r2SCAN predicts that In2GeS [Fdd2] has a calculated electronic band gap of 0.33 eV.
r2SCAN gives Cd2HgZnS4 [Pm] (-1.5% biaxial strain in the (001) plane) a calculated electronic band gap of 1.18 eV.